DFT results

DFT-PBE predicts that the tantalum tungsten molybdenum silicide TaWMo2Si8 (I-4m2) (+2% biaxial strain in the (001) plane) has an energy relative to the unstrained cell of 14.59 meV/atom and a mean in-plane stress, positive in tension of 8.206 GPa.

HSE06@PBE gives the calcium bismuth niobium oxide Ca2BiNbO6 (Pmm2) a computed band gap of 2.6 eV.

DFT-PBE gives AlB2-type B2Hf (-1.5% uniaxial strain along [0001]) a lowest optical phonon at the zone centre (negative if imaginary) of 447.1 cm⁻¹.

DFT-PBE gives the sodium lutetium silver antimonide NaLuAg8Sb4 (C2/m) a mean distance from the Na site to its 12 nearest neighbours of 3.310 Å.

DFT-PBEsol predicts that the palladium nickel germanide PdNiGe2 (P2_1/c) (+3% biaxial strain in the (001) plane, other dimensions held) has a density of states within about 0.4 eV of the Fermi level of 0.376 states/eV per atom.

DFT-PBEsol predicts that GeSe8SiSn2 (P-1) has a density of states within about 0.4 eV of the Fermi level of 0.250 states/eV per atom.

DFT-PBEsol gives Fe3GeMn6Si2 (P-3m1) (remark: doubtful) a density of states within about 0.4 eV of the Fermi level of 0.977 states/eV per atom.

DFT-PBE gives LiMgPdSn (F-43m) a density of states within about 0.2 eV of the Fermi level of 0.278 states/eV per atom, a mean Fermi velocity of 9.583 10⁵ m/s, a shear modulus (Hill average) of 37.82 GPa, a Young's modulus (Hill average) of 97.11 GPa, an elastic constant C11 of 97.79 GPa and an elastic constant C12 of 63.37 GPa.

EAM (force field) gives intermetallic WMoAl10 (P312) (remark: without LO-TO splitting) a top optical phonon of 280 cm-1.

PET-MAD-S 1.6+D3(BJ) (machine-learned potential) predicts that the tantalum niobium nitride TaNbN2 (Imm2) has a shear modulus (Hill average) of 230.2 GPa, a Young's modulus (Hill average) of 549.8 GPa, a Poisson's ratio (Hill average) of 0.194, a longitudinal speed of sound in a polycrystal of 7.204 km/s, a transverse speed of sound in a polycrystal of 4.439 km/s and an elastic Debye temperature of 661.2 K.

PET-OMat-S (machine-learned potential) gives the lithium lanthanum cadmium phosphide LiLaCdP2 (Pmmm) a lowest optical phonon at the zone centre (negative if imaginary) of 49.55 cm⁻¹.

DFT-PBEsol predicts that AlAsClCu (R3m) (-2.4% biaxial strain in the (0001) plane) has a hole mass (harmonic mean over directions) of 0.306 m_e, an energy relative to the unstrained cell of 10.09 meV/atom and a mean in-plane stress, positive in tension of -3.148 GPa.

PBE+D3(BJ) gives the cesium silver indium chloride Cs2AgInCl6 (Fm-3m) (on the lattice of Cs2AgInBr6) a mean electron mass of 0.28 m_e.

DFT-PBE predicts that the barium aluminum tantalum oxide Ba2AlTaO6 (Fm-3m) has a bulk modulus of 161 GPa.

revPBE gives Cu3Au-type InPt3 a bulk modulus of 186 GPa.

PET-MAD-S 1.6 (machine-learned potential) predicts that TiNb4C2N3 (R-3m) has a shear modulus (Hill average) of 115.5 GPa, a Young's modulus (Hill average) of 301.6 GPa, an elastic constant C11 of 399.7 GPa, an elastic constant C12 of 160.0 GPa, an elastic constant C13 of 207.2 GPa and an elastic constant C33 of 376.2 GPa.